- AsBaCo (#194): PBE net spin moment 0.43 Bohr magnetons per atom
- AlMn2O6Sb (#146): r2SCAN net spin moment 0.00 Bohr magnetons per atom
- Cl2CsI3Li4 (#115): r²SCAN+rVV10 net spin moment 0.00 Bohr magnetons per atom
- FeO6RuTi (#4): r²SCAN+U net spin moment 0.00 Bohr magnetons per atom
- AlCu3F12K3 (#166): r2SCAN net spin moment 0.00 Bohr magnetons per atom
- Fe2ZrBr10 (C2/m): r²SCAN+rVV10 net spin moment 0.00 Bohr magnetons per atom
- La3N7V2 (#139): PBE net spin moment 0.00 Bohr magnetons per atom
- AuBiS2 (#15): r²SCAN+rVV10 net spin moment 0.00 Bohr magnetons per atom